{"formula": "Ir(111)-(2×2) with 0.25 ML of O in fcc sites", "case": "C atom (in C6H14NSi; bonded to H, N and 2 C; one of 2 alike) of reacted SiH3(NiPr2) (split into C6H14NSi (on Ir and O), 2 × H (on Ir) and OH (with O from the slab, with no bond to the surface)), areal coverage of 0.98 per square nanometer", "xc": "r2SCAN ΔSCF on r2SCAN+rVV10 geometries", "remark": "its lab check passed, but had no case like this; other products may be lower", "core-level C 1s binding energy (from the Fermi level, calibrated to one measured line) [eV]": 284.63}
{"formula": "amorphous SiO2 with 4.1 Si-CH3 groups/nm²", "case": "C atom (in C3H6O; bonded to 3 H and C; one of 2 alike) of reacted acetone (turned into C4H9O (with CH3 from the slab, on Si)), areal coverage of 0.69 per square nanometer", "xc": "PBEsol ΔSCF on r2SCAN+rVV10 geometries", "remark": "its lab check passed, but had no case like this; one small patch, and a learned potential made the glass; other products may be lower", "core-level C 1s binding energy (from the vacuum level of the adsorbate-free surface, calibrated to one measured line) [eV]": 289.86}
{"formula": "gaseous tetracarbonylnickel (Ni(CO)4)", "case": "C atom (bonded to O and Ni; one of 4 alike), isolated molecule", "xc": "RPBE ΔSCF on r2SCAN+rVV10 geometries", "remark": "its lab check passed, but lacked some of these elements", "core-level C 1s binding energy (from the vacuum level, calibrated to one measured line) [eV]": 293.67, "core-level C 1s binding-energy shift (relative to C bonded to 4 H in gaseous CH4) [eV]": 2.83}
{"formula": "amorphous Al2O3 with 7.2 OH per nm²", "case": "C atom (bonded to 3 H and C) of intact adsorbed EtSH, coverage 0.90 per nm²", "xc": "PBEsol ΔSCF on r2SCAN+rVV10 geometries", "remark": "its lab check passed, but had no case like this; one small patch, and a learned potential made the glass; the surface is metastable, as it has a lower form", "core-level C 1s binding energy (from the vacuum level of the adsorbate-free surface, calibrated to one measured line) [eV]": 290.18}
{"formula": "clean GaN(10-10)", "case": "C atom (in C3H9Si; bonded to 3 H and Si; C-Si 1.86 Å; one of 2 alike) of the adsorbed product of the step SiMe3(NMe2) → SiMe3* + NMe2*, areal coverage of 1.01 per square nanometer", "xc": "r2SCAN ΔSCF on r2SCAN+rVV10 geometries", "remark": "its lab check passed, but had no case like this; the product may have lower forms", "core-level C 1s binding energy (from the vacuum level of the adsorbate-free surface, calibrated to one measured line) [eV]": 288.62}
{"formula": "clean RuAl(110)", "case": "C atom (bonded to 3 H and Si; one of 3 alike) of intact adsorbed SiMe3(OMe), areal coverage of 1.00 per square nanometer", "xc": "RPBE ΔSCF on r2SCAN+rVV10 geometries", "remark": "its lab check passed, but had no case like this; at best metastable, as a reacted form is lower; the hole is probably overscreened in this small cell; a charge-transfer final state, so the main line may lie higher", "core-level C 1s binding energy (from the Fermi level, calibrated to one measured line) [eV]": 285.21}
{"formula": "bare a-InGaZnO4", "case": "C atom (bonded to 2 H, C and Al, and to Zn of the surface) of intact adsorbed AlEt3, areal coverage of 0.86 per square nanometer", "xc": "HSE06 ΔSCF on r2SCAN+rVV10 geometries", "remark": "its lab check passed, but had no case like this; one small patch, and a learned potential made the glass; at best metastable, as a reacted form is lower", "core-level C 1s binding energy (from the vacuum level of the adsorbate-free surface, calibrated to one measured line) [eV]": 290.24}
{"formula": "Ru(0001), with a quarter layer of O in hcp hollows (2×2)", "case": "C atom (in C8H10O2Ru; bonded to 3 C and Ru; one of 2 alike) of the adsorbed product of the step Ru(dmbd)(CO)3 → Ru(dmbd)(CO)2* + CO* (dmbd = 2,3-dimethylbutadiene), coverage 0.99 per nm²", "xc": "PBEsol ΔSCF on r2SCAN+rVV10 geometries", "remark": "its lab check passed, but had no case like this; the product may have lower forms", "core-level C 1s binding energy (from the Fermi level, calibrated to one measured line) [eV]": 284.60}
{"formula": "hydroxylated monoclinic HfO2(-111), with 2.3 terminal OH and 2.3 bridging OH per nm²", "case": "C atom (in C7H9Ru; bonded to 3 H and C) of the adsorbed product of the step O-H* + Ru(EtCp)2 → O-Ru(EtCp)* + EtCpH, coverage 0.76 per nm²", "xc": "HSE06 ΔSCF on r2SCAN+rVV10 geometries", "remark": "its lab check passed, but had no case like this; the product may have lower forms", "core-level C 1s binding energy (from the vacuum level of the adsorbate-free surface, calibrated to one measured line) [eV]": 289.86}
{"formula": "bare Si(100), with buckled dimers (p(2×2))", "case": "C atom (bonded to 3 H and C; one of 3 alike) of intact adsorbed tBuNH2, coverage 0.85 per nm²", "xc": "HSE06 ΔSCF on r2SCAN+rVV10 geometries", "core-level C 1s binding energy (from the vacuum level of the adsorbate-free surface, calibrated to one measured line) [eV]": 290.23}
{"formula": "clean Mo(110)", "case": "C atom (bonded to 3 H and C; one of 2 alike) of intact adsorbed tricarbonyl(2,3-dimethylbutadiene)ruthenium, areal coverage of 0.89 per square nanometer", "xc": "PBEsol ΔSCF on r2SCAN+rVV10 geometries", "remark": "its lab check passed, but had no case like this; at best metastable, as a reacted form is lower; a charge-transfer final state, so the main line may lie higher", "core-level C 1s binding energy (from the Fermi level, calibrated to one measured line) [eV]": 285.06}
{"formula": "bare (-111) surface of monoclinic ZrO2", "case": "C atom (bonded to O and 2 C) of intact adsorbed hexafluoroacetylacetone (enol), areal coverage of 0.75 per square nanometer", "xc": "PBEsol ΔSCF on r2SCAN+rVV10 geometries", "remark": "its lab check passed, but had no case like this; at best metastable, as a reacted form is lower", "core-level C 1s binding energy (from the vacuum level of the adsorbate-free surface, calibrated to one measured line) [eV]": 291.86}